Relaxed structures from a DFT study of Mg at the coincidence interface of Rh(111) with Ta-terminated WC-type TaN(0001)

They can include metastable forms and reference structures, such as a clean host or a free molecule. Learned potentials proposed many of the starting structures, and made any amorphous part.

A slab (MgN39Rh95Ta52, net moment 3.3 μB), relaxed in r2SCAN with the first 42 atoms held:
187
Lattice="10.7495 0 0 -5.3747 9.3093 0 0 0 34.85" pbc="T T F"
N 0.803 2.876 13.643
N 3.677 3.555 13.647
N -1.272 5.027 13.647
N 1.627 5.719 13.626
N 4.501 6.427 13.643
N -0.423 7.855 13.643
N 2.477 8.576 13.647
N 10.725 0.002 13.669
N 2.876 0.699 13.669
N 5.783 1.403 13.678
N 8.663 2.167 13.678
N 6.561 4.279 13.678
N -3.345 7.148 13.669
Ta 4.581 0.181 15.133
Ta 7.5 0.917 15.143
Ta -0.427 1.738 15.133
Ta 2.408 2.373 15.134
Ta 5.281 3.034 15.143
Ta 8.224 3.897 15.143
Ta 0.376 4.587 15.11
Ta 3.234 5.202 15.11
Ta 6.103 5.931 15.133
Ta -1.661 6.716 15.134
Ta 1.272 7.369 15.11
Ta 4.135 8.069 15.134
Ta -3.747 8.822 15.115
Rh 1.627 5.719 17.247
Rh 1.612 1.021 17.314
Rh 0.365 3.272 17.317
Rh 3.107 3.513 17.302
Rh -1.023 5.542 17.302
Rh 4.377 5.85 17.317
Rh 0.139 8.036 17.317
Rh -2.434 8.082 17.314
Rh 2.798 8.104 17.302
Rh 5.704 8.055 17.314
Rh 9.627 0.943 17.37
Rh 4.24 1.18 17.37
Rh 7.139 5.726 17.37
Rh 6.875 1.106 17.512
Rh 8.373 3.261 17.512
Rh 5.757 3.482 17.512
Ta 4.521 0.229 6.504
Ta 7.415 0.946 6.505
Ta -0.44 1.661 6.504
Ta 2.454 2.377 6.503
Ta 5.349 3.093 6.505
Ta 8.241 3.809 6.505
Ta 0.386 4.525 6.5
Ta 3.282 5.241 6.5
Ta 6.175 5.957 6.504
Ta -1.681 6.674 6.503
Ta 1.214 7.391 6.5
Ta 4.108 8.107 6.503
Ta -3.748 8.822 6.505
N 2.868 0.705 7.97
N 5.762 1.422 7.971
N 8.656 2.139 7.971
N 0.8 2.854 7.968
N 3.695 3.569 7.968
N 6.588 4.287 7.971
N -1.269 5.003 7.968
N 1.627 5.719 7.964
N 4.522 6.436 7.968
N -3.335 7.152 7.97
N -0.441 7.868 7.968
N 2.455 8.585 7.968
N 5.349 9.301 7.97
Ta 4.522 0.228 9.37
Ta 7.417 0.946 9.371
Ta -0.44 1.663 9.37
Ta 2.455 2.376 9.367
Ta 5.348 3.092 9.371
Ta 8.241 3.81 9.371
Ta 0.386 4.526 9.363
Ta 3.281 5.241 9.363
Ta 6.174 5.957 9.37
Ta -1.682 6.674 9.367
Ta 1.215 7.391 9.363
Ta 4.109 8.107 9.367
Ta -3.748 8.822 9.37
N 2.87 0.704 10.811
N 5.765 1.421 10.812
N 8.655 2.143 10.812
N 0.8 2.855 10.804
N 3.696 3.566 10.805
N 6.585 4.285 10.812
N -1.272 5.005 10.805
N 1.627 5.719 10.796
N 4.521 6.435 10.804
N -3.337 7.151 10.811
N -0.44 7.867 10.804
N 2.458 8.588 10.805
N 5.349 9.303 10.811
Ta -0.439 1.67 12.25
Ta 2.456 2.373 12.246
Ta 0.384 4.53 12.235
Ta 3.279 5.237 12.235
Ta -1.685 6.675 12.246
Ta 1.219 7.391 12.235
Ta 4.111 8.11 12.246
Ta 4.528 0.224 12.25
Ta 7.423 0.948 12.256
Ta 5.347 3.086 12.256
Ta 8.236 3.815 12.256
Ta 6.167 5.955 12.25
Ta -3.748 8.822 12.251
Rh 0.277 0.277 19.591
Rh 2.965 0.301 19.591
Rh 5.603 0.266 19.64
Rh 8.291 0.278 19.633
Rh -1.01 2.579 19.64
Rh 1.669 2.636 19.598
Rh 4.334 2.671 19.633
Rh -2.364 4.9 19.634
Rh 0.315 4.92 19.6
Rh 2.976 4.982 19.599
Rh 5.668 5.005 19.64
Rh -1.062 7.226 19.598
Rh -3.732 7.271 19.591
Rh 1.592 7.257 19.599
Rh 4.278 7.297 19.598
Rh 7.003 2.617 19.715
Rh 0.307 1.826 21.8
Rh 2.977 1.843 21.8
Rh 5.645 1.841 21.836
Rh 8.354 1.828 21.836
Rh -1.039 4.148 21.809
Rh 1.644 4.165 21.796
Rh 4.323 4.194 21.808
Rh 7.011 4.18 21.837
Rh -2.402 6.491 21.801
Rh 0.275 6.483 21.796
Rh 2.966 6.51 21.796
Rh 5.661 6.521 21.8
Rh -3.746 8.823 21.8
Rh -1.082 8.811 21.8
Rh 1.602 8.816 21.808
Rh 4.312 8.825 21.8
Rh 1.634 1.06 24.02
Rh 4.314 1.059 23.997
Rh 7.003 1.058 24.011
Rh 9.699 1.065 23.998
Rh 0.296 3.389 24.005
Rh 2.975 3.392 24.002
Rh 5.657 3.397 24.011
Rh 8.356 3.394 24.012
Rh -1.057 5.719 24.003
Rh 1.631 5.72 23.995
Rh 4.316 5.729 24.005
Rh 7.003 5.725 23.997
Rh -2.407 8.047 24.02
Rh 0.28 8.041 24.005
Rh 2.975 8.047 24.003
Rh 5.665 8.053 24.02
Rh 0.306 0.28 26.232
Rh 2.956 0.278 26.232
Rh 5.653 0.293 26.172
Rh 8.354 0.295 26.172
Rh -1.058 2.608 26.172
Rh 1.633 2.604 26.192
Rh 4.319 2.608 26.171
Rh 7.004 2.617 26.188
Rh -2.411 4.949 26.171
Rh 0.284 4.943 26.181
Rh 2.976 4.943 26.18
Rh 5.667 4.947 26.172
Rh -3.746 7.293 26.232
Rh -1.07 7.275 26.193
Rh 1.628 7.273 26.181
Rh 4.326 7.28 26.192
Rh 5.654 1.833 28.334
Rh 8.364 1.836 28.334
Rh 0.28 1.892 28.338
Rh 2.992 1.888 28.339
Rh -1.058 4.166 28.341
Rh 1.635 4.169 28.338
Rh 4.324 4.167 28.341
Rh 7.007 4.181 28.334
Rh -2.366 6.46 28.338
Rh 0.289 6.493 28.339
Rh 2.976 6.498 28.338
Rh 5.627 6.462 28.339
Rh -1.005 8.808 28.338
Rh 1.633 8.826 28.341
Rh 4.274 8.812 28.339
Mg -3.741 8.824 28.725

A slab (MgN39Rh95Ta52, net moment 3.3 μB), relaxed in r2SCAN with the first 42 atoms held:
187
Lattice="10.7495 0 0 -5.3747 9.3093 0 0 0 34.85" pbc="T T F"
N 0.803 2.876 13.643
N 3.677 3.555 13.647
N -1.272 5.027 13.647
N 1.627 5.719 13.626
N 4.501 6.427 13.643
N -0.423 7.855 13.643
N 2.477 8.576 13.647
N 10.725 0.002 13.669
N 2.876 0.699 13.669
N 5.783 1.403 13.678
N 8.663 2.167 13.678
N 6.561 4.279 13.678
N -3.345 7.148 13.669
Ta 4.581 0.181 15.133
Ta 7.5 0.917 15.143
Ta -0.427 1.738 15.133
Ta 2.408 2.373 15.134
Ta 5.281 3.034 15.143
Ta 8.224 3.897 15.143
Ta 0.376 4.587 15.11
Ta 3.234 5.202 15.11
Ta 6.103 5.931 15.133
Ta -1.661 6.716 15.134
Ta 1.272 7.369 15.11
Ta 4.135 8.069 15.134
Ta -3.747 8.822 15.115
Rh 1.627 5.719 17.247
Rh 1.612 1.021 17.314
Rh 0.365 3.272 17.317
Rh 3.107 3.513 17.302
Rh -1.023 5.542 17.302
Rh 4.377 5.85 17.317
Rh 0.139 8.036 17.317
Rh -2.434 8.082 17.314
Rh 2.798 8.104 17.302
Rh 5.704 8.055 17.314
Rh 9.627 0.943 17.37
Rh 4.24 1.18 17.37
Rh 7.139 5.726 17.37
Rh 6.875 1.106 17.512
Rh 8.373 3.261 17.512
Rh 5.757 3.482 17.512
Ta 4.521 0.229 6.504
Ta 7.415 0.946 6.505
Ta -0.44 1.661 6.504
Ta 2.454 2.376 6.503
Ta 5.349 3.093 6.505
Ta 8.241 3.809 6.505
Ta 0.386 4.525 6.5
Ta 3.281 5.241 6.5
Ta 6.175 5.957 6.504
Ta -1.681 6.674 6.503
Ta 1.213 7.391 6.5
Ta 4.108 8.107 6.503
Ta -3.748 8.822 6.504
N 2.868 0.705 7.97
N 5.762 1.422 7.971
N 8.656 2.139 7.971
N 0.8 2.854 7.968
N 3.695 3.569 7.968
N 6.588 4.287 7.971
N -1.269 5.003 7.968
N 1.627 5.719 7.964
N 4.522 6.436 7.968
N -3.335 7.152 7.97
N -0.441 7.868 7.968
N 2.455 8.585 7.968
N 5.349 9.301 7.97
Ta 4.522 0.228 9.37
Ta 7.417 0.946 9.371
Ta -0.44 1.663 9.37
Ta 2.455 2.376 9.367
Ta 5.348 3.092 9.371
Ta 8.241 3.81 9.371
Ta 0.386 4.526 9.363
Ta 3.281 5.241 9.363
Ta 6.174 5.958 9.37
Ta -1.682 6.674 9.367
Ta 1.215 7.391 9.363
Ta 4.109 8.107 9.367
Ta -3.748 8.822 9.37
N 2.87 0.704 10.81
N 5.765 1.421 10.812
N 8.655 2.143 10.812
N 0.8 2.855 10.804
N 3.696 3.566 10.805
N 6.585 4.285 10.812
N -1.272 5.005 10.805
N 1.627 5.719 10.796
N 4.521 6.435 10.804
N -3.337 7.151 10.811
N -0.44 7.867 10.804
N 2.458 8.588 10.805
N 5.349 9.303 10.81
Ta -0.439 1.67 12.25
Ta 2.456 2.373 12.246
Ta 0.384 4.53 12.235
Ta 3.279 5.237 12.235
Ta -1.685 6.675 12.246
Ta 1.219 7.391 12.235
Ta 4.111 8.11 12.246
Ta 4.528 0.224 12.25
Ta 7.423 0.948 12.256
Ta 5.347 3.086 12.256
Ta 8.236 3.815 12.256
Ta 6.167 5.955 12.25
Ta -3.748 8.822 12.251
Rh 0.278 0.279 19.592
Rh 2.965 0.303 19.591
Rh 5.6 0.269 19.64
Rh 8.291 0.284 19.637
Rh -1.009 2.582 19.637
Rh 1.669 2.637 19.599
Rh 4.333 2.672 19.633
Rh -2.364 4.901 19.64
Rh 0.315 4.92 19.597
Rh 2.977 4.979 19.601
Rh 5.669 5.003 19.637
Rh -1.064 7.228 19.597
Rh -3.731 7.272 19.589
Rh 1.59 7.256 19.604
Rh 4.283 7.295 19.605
Rh 6.999 2.619 19.701
Rh 0.302 1.829 21.803
Rh 2.978 1.845 21.803
Rh 5.647 1.845 21.831
Rh 8.35 1.82 21.818
Rh -1.044 4.149 21.816
Rh 1.642 4.166 21.8
Rh 4.325 4.194 21.813
Rh 7.012 4.178 21.833
Rh -2.404 6.486 21.807
Rh 0.28 6.488 21.786
Rh 2.965 6.511 21.798
Rh 5.654 6.525 21.79
Rh -3.747 8.824 21.793
Rh -1.082 8.814 21.804
Rh 1.601 8.818 21.81
Rh 4.307 8.827 21.801
Rh 1.633 1.065 24.014
Rh 4.312 1.059 24.013
Rh 7.002 1.062 24.012
Rh 9.7 1.065 24.01
Rh 0.281 3.401 24.016
Rh 2.975 3.396 24.007
Rh 5.672 3.406 24.022
Rh 8.353 3.383 24.005
Rh -1.048 5.724 23.997
Rh 1.629 5.721 23.997
Rh 4.314 5.728 24.007
Rh 6.991 5.734 24.004
Rh -2.404 8.03 24.021
Rh 0.281 8.042 24.007
Rh 2.971 8.049 24.005
Rh 5.661 8.052 24.011
Rh 0.287 0.292 26.192
Rh 2.971 0.288 26.199
Rh 5.656 0.29 26.186
Rh 8.348 0.287 26.181
Rh -1.051 2.604 26.199
Rh 1.63 2.617 26.194
Rh 4.314 2.617 26.191
Rh 6.996 2.604 26.198
Mg -2.404 4.945 26.207
Rh 0.298 4.946 26.198
Rh 2.971 4.944 26.185
Rh 5.643 4.947 26.198
Rh -3.757 7.287 26.205
Rh -1.054 7.283 26.201
Rh 1.629 7.273 26.181
Rh 4.312 7.277 26.183
Rh 0.289 1.841 28.349
Rh 2.978 1.841 28.349
Rh 5.663 1.838 28.345
Rh 8.35 1.852 28.338
Rh -1.051 4.166 28.348
Rh 1.636 4.171 28.344
Rh 4.317 4.172 28.346
Rh 7 4.166 28.347
Rh 0.278 6.49 28.336
Rh 2.974 6.498 28.336
Rh 5.669 6.492 28.342
Rh -1.053 8.823 28.349
Rh 1.63 8.823 28.336
Rh 4.317 8.825 28.34
Rh -2.403 6.501 28.351
Rh -3.747 8.825 28.354
